DFT results

At the r2SCAN+rVV10 level, the band of the rock of CH3 bonded to C (the 2nd highest in wavenumber of 5 such; 2 modes per cell) at the reacting site after the step O-HfCl3* + tBuOH → O-HfCl2(OtBu)* + HCl (earlier: HfCl4 binds at O-H and loses Cl as HCl) on α-cristobalite SiO2(101) with 4.9 single silanols per nm² (1.6 nm² cell) (remark: not checked against measurements; the product may have lower forms) shows an absolute IR intensity A per cell (E-field perpendicular to the surface) of 2.0 km/mol. At the DFT-PBEsol level, the band of the antisymmetric Hf-N stretch of N bonded to two C and Hf (mixed with the rock of CH3 bonded to N; symmetric N-C stretch of CH3 bonded to N; one mode per cell) at the reacting site after the step O-H* + Hf(NMe2)4 → O-Hf(NMe2)3* + HNMe2 on dimerized Ge(100)-(2×1) slab with one Ge–OH and one Ge–H bond per dimer (all Ge–OH on the same side of the row) (1.3 nm² surface cell) (remark: not checked against measurements; another conformer than in r2SCAN+rVV10; the product may have lower forms) shows an absolute IR intensity A per cell (E-field perpendicular to the surface) of 1.4 km/mol. At the rev-vdW-DF2 level, the band of the bend of OH bonded to two Zn (the lower in wavenumber of 2 such; one mode per cell) at the reacting site before the step O-H* + O-SiH3* → (O)2SiH2* + H2 (earlier: SiH3(NiPr2) binds at O-H and loses NiPr2 as HNiPr2) on amorphous InGaZnO4 surface model (OH coverage = 6.9 nm⁻²) (1.2 nm² surface cell) (remark: not checked against measurements; one small patch, and a learned potential made the glass; less sure, as it couples to atoms that were held) shows an absolute IR intensity A per cell (E-field perpendicular to the surface) of 4.2 km/mol. According to DFT-PBEsol, the band of the wag of SiH2 bonded to C and Si (mixed with the rock of CH3 bonded to Si; Si-C stretch of CH3 bonded to Si; one mode per cell) at the reacting site after the step SiH3CH3(g) → SiH2CH3* + H* (at the two atoms of one dimer (bare Si and bare Si)) on clean Si(001)-(2×1) surface (2.4 nm² surface cell) (remark: not checked against measurements; the product may have lower forms) has an absolute IR intensity A per cell (E-field perpendicular to the surface) of 12 km/mol.